ScInAl2N4 (C2/m), (100) biaxial strain, ε = +1.6% | HSE06 | calculated smallest valence-to-conduction band gap at the same k-point 3.366 eV
InMnVBr6 (P312) | PBEsol (remark: without LO-TO splitting) | top zone-centre optical mode 240 cm^-1
BaCoRhGe2 (I-4m2) | r2SCAN | volume 20.6 Å^3/atom
Ru2AuAl3 (P4/mmm) | PBEsol | lowest zone-centre optic mode frequency (negative when imaginary) 77.49 cm^-1 | 300 K lattice-scattering resistivity in the basal plane 6.112 μΩ·cm | ρc (phonon-limited, 300 K) 8.396 μΩ·cm | conduction-electron mean free path at 300 K 27.17 nm
RhAsSe (P213), +0.75% biaxial strain in the (111) plane | r2SCAN (remark: without LO-TO splitting) | top zone-centre optical mode 271 cm^-1
AgPtCuAl (Pmmm) | r2SCAN+SOC | volume 14.4 Å^3/atom
CsRbCd2P2 (P4mm), (001) biaxial strain, ε = -0.8% | HSE06 (remark: without LO-TO splitting) | top zone-centre optical mode 251 cm^-1
Rh4NiIrAl6 (I4/mmm) | LDA | E_form -1.01 eV per atom